Computed values

HfTi2VO8 (Cm) (under biaxial strain of +3% in the (001) plane) was studied in GGA-PBEsol, where its largest spin moment on one atom equals 0.699 μB.
Li2Mn3F8 (R-3m) was studied in rev-vdW-DF2, where its largest spin moment on one atom equals 4.548 μB.
CuGe2SnO5 (P3m1) was studied in LDA+U, where its largest spin moment on one atom equals 0.123 μB.
vanadium(IV) oxide (I4/m) (at 15 GPa) was studied in HSE03, where its largest spin moment on one atom equals 0.769 μB.
YCr3FeC (P6/mmm) was studied in GGA-PBE, where its largest spin moment on one atom equals 1.790 μB.
Cs2Ni3TiF12 (R-3m) was studied in PBE+U, where its largest spin moment on one atom equals 1.840 μB.
Cr5Fe6AlO16 (Cm) was studied in r²SCAN, where its largest spin moment on one atom equals 4.020 μB.
Within GGA-PBEsol, MnAs2O4 (P42/mbc) (remark: not the ground state) is found to have a largest spin moment on one atom of 4.403 μB.
Within PBE+U, KZnVF7 (Cmcm) is found to have a largest spin moment on one atom of 1.010 μB.
VSnSe4 (P-3m1) was studied in HSE, where its largest spin moment on one atom equals 1.334 μB.
SrMn3Fe4O12 (Immm) was studied in r²SCAN, where its largest spin moment on one atom equals 3.960 μB.
SrCa2Co2O6 (I4/mmm) was studied in r²SCAN, where its largest spin moment on one atom equals 2.710 μB.